{"formula": "GaInS3", "sg": "Cm", "case": "Cd(In) (6-fold site), with 25% cadmium", "xc": "PBE", "total spin magnetic moment of the cell [μB]": 0.999, "maximum spin magnetic moment on a single atom [μB]": 0.339}
{"formula": "Sn2ZnMgO6", "sg": "R3", "case": "Zn(Sn)[0] (site 2 of 2), supercell of 40 atoms", "xc": "PBE", "total spin magnetic moment of the cell [μB]": 2, "maximum spin magnetic moment on a single atom [μB]": 0.218}
{"formula": "orthorhombic BaSi2", "sg": "Pnma", "case": "Al substituting for Si (site 1 of 3), 1 in 16", "xc": "WC", "remark": "doubtful: the moment doesn't fit the electron count, so bands are partly filled on this k-mesh", "total spin magnetic moment of the cell [μB]": 0.545, "maximum spin magnetic moment on a single atom [μB]": 0.108}
{"formula": "BaTiO3", "sg": "Cmm2", "case": "Cl substituting for O (6-fold site), under +2.4% of biaxial strain in the (110) plane, 1 in 18", "xc": "PBE", "remark": "doubtful", "total spin magnetic moment of the cell [μB]": 0.184, "maximum spin magnetic moment on a single atom [μB]": 0.032}
{"formula": "Na3Cl2Br", "sg": "P-6m2", "case": "Vac(Na)[0] (next to 6 Cl), supercell of 24 atoms", "xc": "PBEsol", "remark": "doubtful", "total spin magnetic moment of the cell [μB]": 0.001, "maximum spin magnetic moment on a single atom [μB]": 0.000}
{"formula": "In8Te3Se3S2", "sg": "P3m1", "case": "Si(In) (site 4 of 8), with 4.17% silicon", "xc": "PBE+D3(BJ)", "remark": "doubtful", "total spin magnetic moment of the cell [μB]": 0.357, "maximum spin magnetic moment on a single atom [μB]": 0.025}
{"formula": "antiperovskite Li3OBr", "sg": "Pm-3m", "case": "Li(i)[0], supercell of 40 atoms", "xc": "LDA", "remark": "doubtful", "total spin magnetic moment of the cell [μB]": 0.000, "maximum spin magnetic moment on a single atom [μB]": 0.000}
{"formula": "MnAlO3", "sg": "P-1", "case": "F substituting for O (site 2 of 3), 1 in 18", "xc": "r2SCAN", "total spin magnetic moment of the cell [μB]": 1, "maximum spin magnetic moment on a single atom [μB]": 3.951}
{"formula": "K3CsBr4", "sg": "Im-3m", "case": "Se(Br), with 12.5% selenium", "xc": "PBEsol", "total spin magnetic moment of the cell [μB]": 1, "maximum spin magnetic moment on a single atom [μB]": 0.466}
{"formula": "Al3NAs2", "sg": "I-4m2", "case": "Si(As), 1-in-10 replacement", "xc": "r²SCAN0", "remark": "doubtful", "total spin magnetic moment of the cell [μB]": 0.248, "maximum spin magnetic moment on a single atom [μB]": 0.049}
{"formula": "MoWS2Se2", "sg": "Pm", "case": "Sb(Mo) (site 2 of 2), 1-in-4 replacement", "xc": "HSE03", "remark": "doubtful", "total spin magnetic moment of the cell [μB]": 0.992}
{"formula": "ZnHg4Se5", "sg": "R3m", "case": "Au(Hg) (site 4 of 4), with 8.33% gold", "xc": "PBE", "remark": "doubtful", "total spin magnetic moment of the cell [μB]": 0.085, "maximum spin magnetic moment on a single atom [μB]": 0.012}
{"formula": "Al3InN4", "sg": "P3m1", "case": "Vac(Al)[0] (site 2 of 3), supercell of 32 atoms", "xc": "PBEsol", "remark": "doubtful: the moment doesn't fit the electron count, so bands are partly filled on this k-mesh", "total spin magnetic moment of the cell [μB]": 2.751, "maximum spin magnetic moment on a single atom [μB]": 0.433}
{"formula": "InAlHgS2Se2", "sg": "C2", "case": "Vac(In)[0], supercell of 35 atoms", "xc": "r²SCAN+D3(BJ)", "total spin magnetic moment of the cell [μB]": 1, "maximum spin magnetic moment on a single atom [μB]": 0.280}
{"formula": "GaSc3O6", "sg": "R-3", "case": "neutral Sc vacancy (site 2 of 2), 40-atom cell", "xc": "r²SCAN+rVV10", "total spin magnetic moment of the cell [μB]": 3, "maximum spin magnetic moment on a single atom [μB]": 0.684}
{"formula": "C", "case": "N substituting for C in a sheet, 1 in 32", "xc": "BLYP", "remark": "doubtful: the moment doesn't fit the electron count, so bands are partly filled on this k-mesh", "total spin magnetic moment of the cell [μB]": 0.554, "maximum spin magnetic moment on a single atom [μB]": 0.051}